Calculated properties

According to r2SCAN meta-GGA, CuZn₂AlSe₄ (space group I4̄2m, no. 121) has a cell volume per atom of 22.2 Å³ per atom.

At the HSE06 hybrid DFT level, In₃O₄ (space group Fd3̄m, no. 227) shows a formation energy of -1.42 eV/atom.

At the r2SCAN meta-GGA level, AlGeP (space group R3m, no. 160) shows a formation energy of -0.43 eV/atom.

According to DD-r2SCANH with spin-orbit coupling, PbMg(CO3)2 (space group R-3) has a theoretical bandgap of 6.75 eV.

According to r2SCAN meta-GGA, Ni₂HfSb (space group P6₃/mmc, no. 194) has a net spin moment of 0.00 Bohr magnetons per atom.

At the r2SCAN, from the optical spectrum level, Sr₂Zn₇Al (space group P4̄m2, no. 115) shows a Drude plasma frequency of 5.66 eV.

According to r2SCAN+U with independent particles and r2SCAN+U's gap, HfV₂O₆ (space group Pbcn, no. 60) has a polarization anisotropy of the absorption onset of 0.31 eV, an IPA optical dielectric constant of 7.32, an absorption coefficient at 589 nm of 10.11 per μm and a theoretical maximum solar cell efficiency for a film 30 nm thick of 4.9 %.

At the r2SCAN meta-GGA level, Na2Mg5In3 (space group I4/mmm) shows an electron–phonon coupling constant times mean square phonon energy (r2SCAN, including any spin–orbit correction) of 67 meV² and an α²F-weighted log-average phonon energy from r2SCAN, including any correction for SOC of 9.9 meV.